First-principles data

- HfSnS₃ (space group Pnma), Sb-on-Sn substitution: HSE06 (remark: further charges may be stable) transition level above valence band (+1/-1) 1.64 eV, transition level below conduction band (+1/-1) 0.03 eV